We ran Boltzmann equation in PET-OMat, on a structure that the potential relaxed and DFT didn't, with Cr's mass set to 69.7 on Sr3ScCrO6 [R-3c] (temperature: 300, mass of: Cr, mass: 69.7) and found that its MLIP-BTE average phonon linewidth normalized by frequency at 300 K with mass substitution on one element is 1.84 %, its off-diagonal share of the phonon thermal conductivity at 300 K (BTE, machine-learned force field, mass of one atomic species changed) is 10.28 %, its MLP-BTE ratio of four-phonon to total scattering for heat-conducting modes at T = 300 K, with the mass of one atomic species altered is 7.1 % and its phonon mean free path at 50% cumulative lattice thermal conductivity at 300 K (BTE, machine-learning potential, one element's mass changed) is 15.2 nm.